Calculated properties

Calculations on 2D GeS (monolayer, SnS prototype) (at -2% biaxial strain, in a form with the polar displacement turned along the zigzag axis, on the polar form's lattice) with PBEsol (remark: not checked against measurements) yield an energy referenced to the polar state of 60.68 meV per 4-atom cell.

Calculations on 1L-SnS (SnS-type) (at +4% strain along the armchair axis with the other axis held, in a form with the polar displacement turned along the zigzag axis, on the polar form's lattice) with r2SCAN (remark: not checked against measurements) yield an energy referenced to the polar state of 360.38 meV per 4-atom cell.

Calculations on an SnS-type monolayer of GeSe (at -4% biaxial strain, in a form with no polar shift, on the polar form's lattice) with PBEsol (remark: not checked against measurements) yield an energy referenced to the polar state of 1.83 meV per 4-atom cell.

With LDA, we obtain for 2D SnSe (monolayer, SnS prototype) (at -1% biaxial strain, in a form with no polar shift, on the polar form's lattice) (remark: not checked against measurements; it has no polar well) an energy referenced to the polar state of 0.00 meV per 4-atom cell.

Calculations on an SnS-type monolayer of SnTe (at -2% strain along the armchair axis with the other axis held, in a form with no polar shift, on the polar form's lattice) with r2SCAN (remark: not checked against measurements) yield an energy referenced to the polar state of 15.02 meV per 4-atom cell.